Relaxed structures from a DFT study of these cases:
- solid La(C2H12B2N)3(thf) (C2H12B2N has SMILES [BH3-][N+]([BH3-])(C)C); molecular crystal, hypothetical packing copied from the Nd analogue, an ordered model of a disordered crystal
- gaseous La(C2H12B2N)3(thf) (C2H12B2N has SMILES [BH3-][N+]([BH3-])(C)C); hypothetical packing copied from the Nd analogue, an ordered model of a disordered crystal

They can include metastable forms, forms that only their symmetry keeps from distorting, and reference structures, such as a clean host or a free molecule. Many lattices were held, and may come from another functional.

The crystal (LaB6C10H44N3O), relaxed in rev-vdW-DF2 with the lattice free:
{"group": "Pca2_1", "cell": {"a": 21.428, "b": 10.417, "c": 20.355}, "sites": [["B", "4a", 0.0307, 0.6166, 0.4276], ["B", "4a", 0.0405, 0.4019, 0.3642], ["B", "4a", 0.0537, 0.4695, 0.1103], ["B", "4a", 0.0657, 0.1803, 0.5705], ["B", "4a", 0.096, 0.974, 0.2899], ["B", "4a", 0.1216, 0.4002, 0.5691], ["B", "4a", 0.1323, 0.5713, 0.0293], ["B", "4a", 0.1544, 0.8976, 0.7365], ["B", "4a", 0.1582, 0.01, 0.181], ["B", "4a", 0.2238, 0.7127, 0.7808], ["B", "4a", 0.2251, 0.1389, 0.9093], ["B", "4a", 0.2421, 0.2462, 0.7967], ["C", "4a", 0.0142, 0.8984, 0.9063], ["C", "4a", 0.0152, 0.6065, 0.3051], ["C", "4a", 0.047, 0.0276, 0.9084], ["C", "4a", 0.0515, 0.9093, 0.1826], ["C", "4a", 0.06, 0.1345, 0.2063], ["C", "4a", 0.0639, 0.0406, 0.9811], ["C", "4a", 0.0853, 0.9056, 0.9973], ["C", "4a", 0.1076, 0.6956, 0.783], ["C", "4a", 0.1122, 0.2717, 0.6736], ["C", "4a", 0.1192, 0.5789, 0.3492], ["C", "4a", 0.1419, 0.9107, 0.4502], ["C", "4a", 0.1504, 0.3081, 0.8671], ["C", "4a", 0.1514, 0.8466, 0.5166], ["C", "4a", 0.1518, 0.3526, 0.0775], ["C", "4a", 0.1598, 0.6842, 0.6784], ["C", "4a", 0.1609, 0.538, 0.1476], ["C", "4a", 0.1812, 0.1949, 0.5883], ["C", "4a", 0.2229, 0.8409, 0.5214], ["C", "4a", 0.2406, 0.8028, 0.452], ["C", "4a", 0.2459, 0.3706, 0.4014], ["H", "4a", 0.006, 0.9037, 0.2078], ["H", "4a", 0.0132, 0.1313, 0.2286], ["H", "4a", 0.0152, 0.6151, 0.8789], ["H", "4a", 0.0161, 0.2312, 0.5884], ["H", "4a", 0.0172, 0.1058, 0.8906], ["H", "4a", 0.0182, 0.8469, 0.8595], ["H", "4a", 0.0225, 0.0672, 0.0104], ["H", "4a", 0.0225, 0.7111, 0.3027], ["H", "4a", 0.0243, 0.4133, 0.9382], ["H", "4a", 0.0264, 0.4171, 0.0634], ["H", "4a", 0.0299, 0.5612, 0.2587], ["H", "4a", 0.0329, 0.5797, 0.1181], ["H", "4a", 0.0345, 0.4135, 0.8134], ["H", "4a", 0.0354, 0.7325, 0.4256], ["H", "4a", 0.0355, 0.0942, 0.4197], ["H", "4a", 0.0434, 0.9362, 0.1312], ["H", "4a", 0.0446, 0.9611, 0.3136], ["H", "4a", 0.0456, 0.4069, 0.16], ["H", "4a", 0.0526, 0.3497, 0.3125], ["H", "4a", 0.0556, 0.1569, 0.1536], ["H", "4a", 0.0631, 0.7183, 0.7586], ["H", "4a", 0.0646, 0.5744, 0.472], ["H", "4a", 0.0658, 0.0693, 0.5891], ["H", "4a", 0.0678, 0.3211, 0.6834], ["H", "4a", 0.07, 0.1864, 0.5099], ["H", "4a", 0.0741, 0.3564, 0.4082], ["H", "4a", 0.0742, 0.458, 0.588], ["H", "4a", 0.0748, 0.8153, 0.1849], ["H", "4a", 0.0799, 0.8776, 0.0488], ["H", "4a", 0.0879, 0.2091, 0.2306], ["H", "4a", 0.0896, 0.0247, 0.878], ["H", "4a", 0.099, 0.8813, 0.4247], ["H", "4a", 0.1011, 0.111, 0.9902], ["H", "4a", 0.1046, 0.5207, 0.9824], ["H", "4a", 0.1065, 0.9277, 0.7084], ["H", "4a", 0.1071, 0.6745, 0.043], ["H", "4a", 0.1084, 0.7384, 0.8323], ["H", "4a", 0.1113, 0.175, 0.6956], ["H", "4a", 0.1123, 0.5906, 0.7876], ["H", "4a", 0.1156, 0.7058, 0.653], ["H", "4a", 0.12, 0.3878, 0.5086], ["H", "4a", 0.1229, 0.2341, 0.8417], ["H", "4a", 0.1243, 0.0613, 0.3189], ["H", "4a", 0.1247, 0.308, 0.0377], ["H", "4a", 0.1254, 0.8719, 0.295], ["H", "4a", 0.1265, 0.6828, 0.3437], ["H", "4a", 0.1294, 0.9018, 0.5564], ["H", "4a", 0.1315, 0.749, 0.5163], ["H", "4a", 0.1323, 0.321, 0.9173], ["H", "4a", 0.1342, 0.8895, 0.9826], ["H", "4a", 0.1353, 0.5286, 0.3047], ["H", "4a", 0.1425, 0.6342, 0.1586], ["H", "4a", 0.144, 0.0163, 0.4538], ["H", "4a", 0.1458, 0.5442, 0.3917], ["H", "4a", 0.1466, 0.3996, 0.8403], ["H", "4a", 0.1494, 0.2914, 0.1215], ["H", "4a", 0.151, 0.3268, 0.695], ["H", "4a", 0.1546, 0.0291, 0.1221], ["H", "4a", 0.155, 0.9451, 0.7926], ["H", "4a", 0.1561, 0.4762, 0.1913], ["H", "4a", 0.1647, 0.5797, 0.6841], ["H", "4a", 0.1678, 0.4606, 0.585], ["H", "4a", 0.1799, 0.0974, 0.6093], ["H", "4a", 0.1834, 0.9052, 0.1918], ["H", "4a", 0.1868, 0.5876, 0.0147], ["H", "4a", 0.189, 0.0975, 0.2066], ["H", "4a", 0.1891, 0.1894, 0.535], ["H", "4a", 0.1932, 0.0536, 0.8828], ["H", "4a", 0.1967, 0.3407, 0.4029], ["H", "4a", 0.1991, 0.7209, 0.6493], ["H", "4a", 0.2003, 0.9377, 0.7052], ["H", "4a", 0.2007, 0.3626, 0.0618], ["H", "4a", 0.2033, 0.2085, 0.3009], ["H", "4a", 0.2091, 0.1501, 0.9665], ["H", "4a", 0.2093, 0.1615, 0.7707], ["H", "4a", 0.2105, 0.5461, 0.1344], ["H", "4a", 0.2125, 0.8336, 0.9369], ["H", "4a", 0.2191, 0.1101, 0.4059], ["H", "4a", 0.2195, 0.2494, 0.6113], ["H", "4a", 0.2211, 0.7659, 0.8348], ["H", "4a", 0.23, 0.5975, 0.7877], ["H", "4a", 0.2317, 0.7562, 0.2489], ["H", "4a", 0.2362, 0.6985, 0.4437], ["H", "4a", 0.2371, 0.3861, 0.9519], ["H", "4a", 0.2395, 0.3438, 0.764], ["H", "4a", 0.2402, 0.7705, 0.5572], ["H", "4a", 0.2425, 0.9358, 0.5339], ["H", "4a", 0.2496, 0.4601, 0.873], ["La", "4a", 0.0012, 0.3862, 0.5014], ["La", "4a", 0.2293, 0.9735, 0.302], ["N", "4a", 0.0518, 0.552, 0.3607], ["N", "4a", 0.0911, 0.0078, 0.2146], ["N", "4a", 0.1209, 0.2611, 0.6012], ["N", "4a", 0.1254, 0.4816, 0.0918], ["N", "4a", 0.1607, 0.7466, 0.744], ["N", "4a", 0.2169, 0.2677, 0.8691], ["O", "4a", 0.0457, 0.8204, 0.9571], ["O", "4a", 0.195, 0.8683, 0.4095]]}

A free molecule (6 B, 10 C, 44 H, 1 La, 3 N and 1 O atoms), relaxed in rev-vdW-DF2:
65
pbc="F F F"
H 1.931 0.094 -2.738
H 0.72 -1.077 -3.356
H 2.6 -1.814 0.185
H 1.98 -3.216 -0.752
H 3.4 -1.438 -3.929
H 2.394 -2.849 -3.499
H 4.178 -2.926 -1.785
H 4.107 -1.153 -1.577
H 2.545 4.483 0.879
H 2.472 3.44 -0.576
H 3.892 3.34 0.513
H 3.642 2.352 2.724
H 2.039 1.732 3.239
H 2.296 3.497 3.079
H -0.921 -2.82 4.497
H 0.492 -2.774 3.397
H -0.66 -4.144 3.298
H -2.893 -3.776 2.41
H -3.369 -2.136 1.862
H -3.149 -2.456 3.611
H -4.744 0.852 -2.504
H -3.687 -0.594 -2.509
H -3.633 0.545 -3.893
H -2.655 2.752 -3.595
H -2.004 3.223 -1.991
H -3.773 3.052 -2.212
H 3.676 0.816 0.639
H 0.23 3.765 1.564
H -0.853 -3.85 0.805
H -1.537 -0.462 3.885
H -3.978 1.467 -0.19
H -1.121 0.681 -3.742
H 2.032 0.99 -0.514
H 1.916 0.152 1.331
H 0.209 2.525 -0.024
H -0.01 1.797 1.856
H 0.341 -2.236 0.965
H -1.525 -2.059 0.199
H -1.905 -0.143 1.942
H -0.005 -0.459 2.576
H -2.722 -0.106 -0.252
H -2.008 1.774 0.013
H -1.218 -0.522 -2.127
H -0.395 1.326 -1.989
O 1.283 -1.352 -1.373
C 1.625 -0.966 -2.747
C 2.363 -2.185 -0.821
C 2.776 -1.88 -3.14
C 3.513 -2.051 -1.807
C 2.804 3.495 0.469
C 2.555 2.512 2.664
C -0.564 -3.064 3.485
C -2.784 -2.698 2.601
C -3.76 0.461 -2.802
C -2.789 2.656 -2.507
N 2.113 2.435 1.247
N -1.355 -2.309 2.48
N -2.689 1.227 -2.113
B 2.476 1.019 0.64
B 0.541 2.664 1.162
B -0.821 -2.655 1.028
B -1.197 -0.751 2.756
B -2.88 1.088 -0.54
B -1.279 0.646 -2.537
La -0.257 0.062 0.14
